First-principles data

ωB97M-V//ωB97X-D3(BJ) run on gaseous Ru(CO)2(N2)⁺, cation of: dicarbonyl(dinitrogen)ruthenium finished: 2S+1 (ground state) = 2